{"formula": "α-PbO2-type TiO2 with 1 La for Ti and 1 F for O in 8 formula units", "case": "lowest arrangement found, stress-free", "xc": "r2SCAN+rVV10", "remark": "this method missed its lab check; the rutile cell is partly reconstructed; the α-PbO2-type cell is partly reconstructed; these methods wrongly put other TiO2 phases below rutile; the α-PbO2-type cell's phonons weren't tested", "total-energy difference (this phase minus rutile) [meV per formula unit]": -48.6}
{"formula": "lanthanum-doped TiO2 anatase with interstitial hydrogen (1 La in place of Ti and 1 H_int in 16 formula units)", "case": "lowest arrangement found, stress-free", "xc": "DFT (LDA)", "remark": "the same calculation in r2SCAN+rVV10 missed its lab check; the rutile cell is partly reconstructed; the rutile cell can't hold a distortion that may lower it; these methods wrongly put other TiO2 phases below rutile", "total-energy difference (this phase minus rutile) [meV per formula unit]": -26.5}
{"formula": "brookite TiO2 with 1 Al for Ti and 1 P for Ti in 16 formula units", "case": "lowest arrangement found, stress-free", "xc": "DFT-PBEsol", "remark": "the same calculation in r2SCAN+rVV10 missed its lab check; the rutile cell can't hold a distortion that may lower it; these methods wrongly put other TiO2 phases below rutile; the brookite cell's phonons weren't tested", "total-energy difference (this phase minus rutile) [meV per formula unit]": -28.2}
{"formula": "dysprosium-doped TiO2 anatase with interstitial hydrogen (1 Dy in place of Ti and 1 H_int in 8 formula units)", "case": "lowest arrangement found, stress-free", "xc": "DFT-PBEsol", "remark": "the same calculation in r2SCAN+rVV10 missed its lab check; these methods wrongly put other TiO2 phases below rutile", "total-energy difference (this phase minus rutile) [meV per formula unit]": -48.0}
{"formula": "α-PbO2-type TiO2 supercell (8 formula units) containing 4 Hf on the Ti sublattice", "case": "one quasi-random cell, stress-free", "xc": "DFT-PBEsol", "remark": "the same calculation in r2SCAN+rVV10 missed its lab check; these methods wrongly put other TiO2 phases below rutile; the α-PbO2-type cell's phonons weren't tested", "total-energy difference (this phase minus rutile) [meV per formula unit]": -59.7}
{"formula": "α-PbO2-type TiO2 supercell (8 formula units) containing 2 Ge on the Ti sublattice", "case": "one quasi-random cell, stress-free", "xc": "DFT-PBEsol", "remark": "the same calculation in r2SCAN+rVV10 missed its lab check; these methods wrongly put other TiO2 phases below rutile; the α-PbO2-type cell's phonons weren't tested", "total-energy difference (this phase minus rutile) [meV per formula unit]": -31.9}
{"formula": "α-PbO2-type TiO2 with 2 In and 1 Mo both substituting for Ti per 8 formula units", "case": "lowest arrangement found, stress-free", "xc": "DFT-PBEsol", "remark": "the same calculation in r2SCAN+rVV10 missed its lab check; these methods wrongly put other TiO2 phases below rutile; the α-PbO2-type cell's phonons weren't tested", "total-energy difference (this phase minus rutile) [meV per formula unit]": -60.0}
{"formula": "α-PbO2-type TiO2 with 2 Mg for Ti and 2 O vacancies in 8 formula units", "case": "lowest arrangement found, stress-free", "xc": "DFT-PBEsol", "remark": "the same calculation in r2SCAN+rVV10 missed its lab check; the rutile cell is probably only metastable; the α-PbO2-type cell is probably only metastable; the α-PbO2-type cell is partly reconstructed; these methods wrongly put other TiO2 phases below rutile; the α-PbO2-type cell's phonons weren't tested", "total-energy difference (this phase minus rutile) [meV per formula unit]": -61.4}